Computed values

Substitutional W on the Zn site in chalcopyrite SnZnAs2 (25% W) was studied in HSEsol, where its theoretical energy gap between occupied and unoccupied states equals 0.174 eV.
Zn2Hg5Se2Te5 (Cm, no. 8) was studied in DFT (PBEsol), where its theoretical energy gap between occupied and unoccupied states equals 0.000 eV.
V substituting for Sn in stannite Cu2HgSnSe4 (I-42m) (1 in 5) was studied in rMS-RPBEl (remark: doubtful: the moment doesn't fit the electron count, so bands are partly filled on this k-mesh), where its theoretical energy gap between occupied and unoccupied states equals 0.000 eV.
Neutral antisite Si on the Sn sublattice (site 1 of 7) in Sn7SiGe8 (P1, no. 1) (32-atom cell) was studied in HSE06 hybrid DFT, where its theoretical energy gap between occupied and unoccupied states equals 0.146 eV.
Within DFT-LDA, Mg2Zn5FeSe4Te4 (P3m1) (far pair) is found to have a theoretical energy gap between occupied and unoccupied states of 0.000 eV.
Ge8SSe6Te (P1, no. 1) was studied in EV93, where its theoretical energy gap between occupied and unoccupied states equals 0.119 eV.
Substitutional Pb on the Ti site in D019 AlTi3 (8.33% Pb) was studied in DFT (PBEsol), where its theoretical energy gap between occupied and unoccupied states equals 0.000 eV.
Within HSE06 hybrid DFT, substitutional Mn on the Ti site (3-fold site) in AlTi4N3 MAX phase (12.5% Mn) (remark: doubtful: the moment doesn't fit the electron count, so bands are partly filled on this k-mesh) is found to have a theoretical energy gap between occupied and unoccupied states of 0.000 eV, a net spin magnetisation per cell of 0.776 Bohr magnetons and a largest local magnetic moment (spin contribution) of 1.165 Bohr magnetons.
Within TASK, Ta substituting for Ti in TiMoSTe3 (P3m1) (1 in 4) (remark: doubtful: the moment doesn't fit the electron count, so bands are partly filled on this k-mesh) is found to have a theoretical energy gap between occupied and unoccupied states of 0.000 eV.
Within r2SCAN meta-GGA, substitutional Ti on the Lu site (7-fold site) in TaLu3O7 (C2221, no. 20) (1 in 12) is found to have a theoretical energy gap between occupied and unoccupied states of 0.863 eV.
Substitutional As on the O site in LiRbO (Pnma, no. 62) (1 in 8) was studied in HISS, where its theoretical energy gap between occupied and unoccupied states equals 1.478 eV, its net spin magnetisation per cell equals 1 Bohr magnetons and its largest local magnetic moment (spin contribution) equals 0.461 Bohr magnetons.
Neutral antisite In on the Ga sublattice (site 2 of 7) in Ga7InAs8 (Pm, no. 6) (32-atom cell) was studied in optPBE-vdW, where its theoretical energy gap between occupied and unoccupied states equals 0.159 eV.
Within DD-r2SCANH, substitutional Nb on the Sn site in chalcopyrite SnZnP2 (1 in 8) is found to have a theoretical energy gap between occupied and unoccupied states of 0.481 eV, a net spin magnetisation per cell of 1 Bohr magnetons and a largest local magnetic moment (spin contribution) of 0.651 Bohr magnetons.
Within DFT-LDA, the neutral Rb self-interstitial in Ru2NaRb3O8 (P-3m1, no. 164) (28-atom cell) is found to have a theoretical energy gap between occupied and unoccupied states of 0.000 eV.
Within HSE06 hybrid DFT, substitutional S on the Cl site in Cu2Te2O5Cl2 (P-4, no. 81) (25% S) (remark: not the ground state) is found to have a theoretical energy gap between occupied and unoccupied states of 1.406 eV, a net spin magnetisation per cell of 3 Bohr magnetons and a largest local magnetic moment (spin contribution) of 0.708 Bohr magnetons.
Within GFN1-xTB (tight binding), substitutional As on the Ge site (next to 2 Ge and 2 Si) in SiGe (R3, no. 146) (1 in 16) is found to have a theoretical energy gap between occupied and unoccupied states of 0.000 eV.